DFT results

compound & theory & remark & result \\
\hline
Pnma Ca2SiO4(010) on Pca21 HfO2(210) & r2SCAN+rVV10 with HSE06 band edges & - & valence band discontinuity ΔE$_v$ (positive if higher in Ca$_2$SiO$_4$) 0.19 eV; conduction band discontinuity ΔE$_c$ (positive if higher in Ca$_2$SiO$_4$) 0.08 eV \\
Na (110) [Im$\bar{3}$m]/In$_2$O$_3$ (110) [Ia$\bar{3}$] stack & r2SCAN+rVV10 & - & shortest distance across the interface 2.14 angstrom; dipole potential step across the interface -1.08 eV \\
Zr$_2$InN (0001) [P6$_3$/mmc]/AlGa$_3$N$_4$ (010) [Cm] [wurtzite (11-20)] stack & r2SCAN+rVV10 & this method failed a lab check: work of separation & ideal work of separation (W$_{sep}$) 3.49 J/m^2 \\
Ga (001) [Cmce]/ZnS (0001)A [P6$_3$mc] [4H polytype] stack & r2SCAN+rVV10 & this method failed a lab check: work of separation & ideal work of separation (W$_{sep}$) 0.96 J/m^2 \\
Os (0001) on YTaO$_4$ (010) & r2SCAN+rVV10 & - & interface distance d$_{int}$ 2.13 angstrom \\
Zr$_2$N$_2$S (0001) [P6$_3$/mmc] grown on BaBiO$_3$ (20$\bar{1}$) [C2/m] & r2SCAN+rVV10 with HSE06 band edges & - & valence band discontinuity ΔE$_v$ (positive if higher in Zr$_2$N$_2$S) 0.68 eV; conduction band discontinuity ΔE$_c$ (positive if higher in Zr$_2$N$_2$S) 1.52 eV \\
Pm-3m HoHg(111) on Fm-3m Li2O(111) & r2SCAN+rVV10 & this method failed a lab check: work of separation & ideal work of separation (W$_{sep}$) 1.01 J/m^2 \\
P-4m2 InGaAs2(100) [zincblende (110)] on I-4 ZnGa2Te4(100) & r2SCAN+rVV10 with HSE06 band edges & - & valence band discontinuity ΔE$_v$ (positive if higher in InGaAs$_2$) 0.67 eV; conduction band discontinuity ΔE$_c$ (positive if higher in InGaAs$_2$) -0.31 eV \\
Fm-3m Yb(110) on Fd-3m La2Hf2O7(110) & r2SCAN+rVV10 & this method failed a lab check: work of separation & ideal work of separation (W$_{sep}$) 1.14 J/m^2 \\
P63/mmc Zr(10-11) on R-3m NaN3(01-12) & r2SCAN+rVV10 with HSE06 band edges & this method failed a lab check: a barrier's change between two metals on one substrate & n-type SBH 1.79 eV; p-type SBH 3.44 eV \\
1L antimonene contacted by VTe$_2$ & r2SCAN+rVV10 & - & unrelaxed work of adhesion 0.234 J/m^2; vertical distance between the monolayer and the surface 3.713 angstrom; contact work function 4.825 eV; ΔE$_{vac}$ on adding the sheet -0.144 eV \\
ScSi (010) [Cmcm]/InS (100) [Pnnm] stack & r2SCAN+rVV10 & - & shortest distance across the interface 2.52 angstrom; dipole potential step across the interface -3.44 eV \\
WC (10$\bar{1}$1) [P$\bar{6}$m2]/Sn$_2$S$_3$ (001) [Pnma] stack & r2SCAN+rVV10 & this method failed a lab check: work of separation & ideal work of separation (W$_{sep}$) 2.33 J/m^2 \\
a-SiO$_2$/mostly crystalline HfO$_2$ interface with a 75/25 Na/Ti mixed-oxide layer & r2SCAN with HSE06's opening & a learned potential made the glass & calculated bandgap (slab calculation) 4.389 eV \\
Ba$_2$ZrO$_4$ (001) [I4/mmm] grown on ZnCr$_2$O$_4$ (100) [Fd$\bar{3}$m] & r2SCAN+rVV10 with HSE06 band edges & - & valence band discontinuity ΔE$_v$ (positive if higher in Ba$_2$ZrO$_4$) 0.53 eV; conduction band discontinuity ΔE$_c$ (positive if higher in Ba$_2$ZrO$_4$) 0.89 eV \\
Zr$_3$GeO$_8$ (001) [I$\bar{4}$2m]/TaC (100) [Fm$\bar{3}$m] stack & r2SCAN+rVV10 & this method missed its lab check & film k-value (static, out-of-plane) 15.7 \\